DFT results

Task: estimate the DFT-PBEsol result for Hf substituting for V in Ni3V2O8 (space group Cmce) (1 in 4).
Answer: M_tot per cell 11 μB and largest on-site spin moment 1.476 μB